Simulation summary

We ran ωB97M-V/C-PCM//B3LYP-D4 with no outer waters on the aqueous equilibrium [Ce(H2O)8]³⁺ + C5H7O2⁻ ⇌ [Ce(C5H7O2)(H2O)7]²⁺ + H2O (ligand, in any protonation state: acetylacetonate) (remark: the same calculation in ωB97M-V/SMD missed its lab check) and found that its log10 of the binding constant at 25 °C is 25.5.
When the reaction [In(H₂O)₆]³⁺ + C₂H₄NO₂⁻ ⇌ [In(C₂H₄NO₂)(H₂O)₄]²⁺ + 2 H₂O in aqueous solution (ligand, in any protonation state: acetohydroxamate) is calculated with ωB97M-V/C-PCM//B3LYP-D4 with no outer waters (remark: the same calculation in ωB97M-V/SMD missed its lab check), the log10 of the binding constant at 25 °C is 33.9.
We ran ωB97M-V/SMD//B3LYP-D4 with no outer waters on the aqueous equilibrium [Cd(H2O)7]²⁺ + C2H4NO2⁻ ⇌ [Cd(C2H4NO2)(H2O)4]⁺ + 3 H2O (ligand, in any protonation state: glycinate) (remark: this method missed its lab check; the method's mean absolute error on like measurements is 8.1 log units) and found that its log10 of the binding constant at 25 °C is 12.6 and its standard Gibbs energy of reaction at 25 °C is -72.1 kJ/mol.
We ran ωB97M-V/SMD//B3LYP-D4 with 12 explicit outer waters on the aqueous-phase ligand exchange [Ni(H₂O)₆]²⁺ + SO₃²⁻ → [Ni(SO₃)(H₂O)₅] + H₂O (ligand, in any protonation state: sulfite) (remark: this method missed its lab check; the method's mean absolute error on like measurements is 1.8 log units) and found that its log10 of the binding constant at 25 °C is 7.0 and its standard Gibbs energy of reaction at 25 °C is -39.8 kJ/mol.
When the formation of the neutral complex [Zn(C₄H₅NO₄)(H₂O)₃] from [Zn(H₂O)₆]²⁺ and C₄H₅NO₄²⁻ with release of 3 H₂O in aqueous solution (ligand, in any protonation state: iminodiacetate) is calculated with PBE0-D3(BJ)/SMD//B3LYP-D4 with 12 explicit outer waters (remark: the same calculation in ωB97M-V/SMD missed its lab check; the method's mean absolute error on like measurements is 2.2 log units; a structure keeps a stray imaginary mode), the log10 of the binding constant at 25 °C is 15.8.
When the formation of [Al(C₂H₆O₂)(H₂O)₅]³⁺ from [Al(H₂O)₆]³⁺ and C₂H₆O₂ in water with loss of H₂O (ligand, in any protonation state: ethylene glycol) is calculated with DLPNO-CCSD(T)/CBS//B3LYP-D4 plus ωB97M-V/SMD solvation with no outer waters (remark: the same calculation in ωB97M-V/SMD missed its lab check; the method's mean absolute error on like measurements is 9.5 log units), the log10 of the binding constant at 25 °C is 0.8.
We ran r²SCAN-D4/SMD//B3LYP-D4 with no outer waters on the aqueous equilibrium [Co(H2O)6]²⁺ + C7H6N2 ⇌ [Co(C7H6N2)(H2O)5]²⁺ + H2O (ligand, in any protonation state: benzimidazole) (remark: the same calculation in ωB97M-V/SMD missed its lab check; the method's mean absolute error on like measurements is 8.8 log units) and found that its log10 of the binding constant at 25 °C is 2.1.
When the aqueous equilibrium [MnF3(H2O)3]⁻ + F⁻ ⇌ [MnF4]²⁻ + 3 H2O is calculated with r²SCAN-D4/SMD//B3LYP-D4 with no outer waters (remark: the same calculation in ωB97M-V/SMD missed its lab check; the method's mean absolute error on like measurements is 8.8 log units), the log10 of the binding constant at 25 °C is 11.7.
When the displacement of H₂O from neutral [SbF₃(H₂O)₂] by F⁻ in water to give the [SbF₄(H₂O)]⁻ anion is calculated with r²SCAN-D4/SMD//B3LYP-D4 with no outer waters (remark: the same calculation in ωB97M-V/SMD missed its lab check; the method's mean absolute error on like measurements is 8.8 log units), the log10 of the binding constant at 25 °C is 14.5.
We ran ωB97M-V/SMD//B3LYP-D4 with no outer waters on the conversion of aqueous [Pt(H₂O)₄]²⁺ to [Pt(C₅H₇O₂)(H₂O)₂]⁺ with uptake of one C₅H₇O₂⁻ and loss of 2 H₂O (ligand, in any protonation state: acetylacetonate) (remark: this method missed its lab check; the method's mean absolute error on like measurements is 8.1 log units) and found that its log10 of the binding constant at 25 °C is 28.1 and its standard Gibbs energy of reaction at 25 °C is -160.3 kJ/mol.
When the displacement of 2 H₂O from aqueous [Ru(H₂O)₆]³⁺ by one C₄H₄O₆²⁻ ion to form [Ru(C₄H₄O₆)(H₂O)₄]⁺ (ligand, in any protonation state: L-tartrate) is calculated with ωB97M-V/SMD//B3LYP-D4 with no outer waters (remark: this method missed its lab check; the method's mean absolute error on like measurements is 8.1 log units), the log10 of the binding constant at 25 °C is 24.3 and the standard Gibbs energy of reaction at 25 °C is -138.5 kJ/mol.
We ran DLPNO-CCSD(T)/CBS//B3LYP-D4 plus ωB97M-V/SMD solvation with no outer waters on the aqueous equilibrium [Ag(H2O)5]⁺ + NO3⁻ ⇌ [Ag(NO3)(H2O)3] + 2 H2O (ligand, in any protonation state: nitrate) (remark: the same calculation in ωB97M-V/SMD missed its lab check; the method's mean absolute error on like measurements is 9.5 log units; a structure keeps a stray imaginary mode) and found that its log10 of the binding constant at 25 °C is 2.4.